zircon-type ZrSiO4, nearest-neighbor Al_{Si}–F_{O} pair, charge -1, spin 1/2, about Cs symmetry, nucleus: Al with 3 O at 1.70 to 1.71 Å and 1 F at 1.74 Å, part of the defect, 3.86 Å from the atom with the most spin / hybrid DFT (HSE06) / net spin on the atom (in its Voronoi cell) 0.001 electrons
amorphous In-Ga-O with In:Ga = 1:2, O atom (neighbours Ga at 1.78 Å (which has 4 O), In at 2.11 Å (5 O), In at 2.15 Å (6 O); 2.78 Å from the defect) at an O vacancy holding one H (charge +1; as H on metal; the missing O was bonded to 3 Ga; nearest metals Ga at 1.6 Å, Ga at 2.8 Å, Ga at 2.9 Å, In at 3.1 Å and Ga at 3.5 Å) / LAK ΔSCF on r2SCAN geometries (remark: not checked against measurements; a learned potential made the glass; without the cell's charged background, about 0.2 eV higher per unit of positive charge) / core-level O 1s binding-energy shift (relative to its element's mean in the defect-free film) -0.65 eV
O vacancy plus F close to the interface between orthorhombic-phase Hf0.5Zr0.5O2(100) and amorphous SiO2, distance from interface 1 into the amorphous SiO2: 5.7 Å / HISS (remark: one site in one model; shallow levels aren't counted) / stable charge with the Fermi level at the VBM of orthorhombic Hf0.5Zr0.5O2 1 e / stable charge with the Fermi level at the CBM of orthorhombic Hf0.5Zr0.5O2 -1 e
amorphous In-Ga-O with In:Ga = 1:5, O atom (bonded to 3 Ga; 2.71 Å from the defect) at an O vacancy (charge 0; the missing O was bonded to 3 Ga; nearest metals Ga at 1.7 Å, Ga at 2.2 Å, Ga at 2.2 Å, Ga at 3.4 Å and Ga at 3.5 Å) / LAK on r2SCAN geometries (remark: such values missed their lab check; a learned potential made the glass; includes a lasting rearrangement of the glass) / quadrupole coupling C_Q of ¹⁷O 5.16 MHz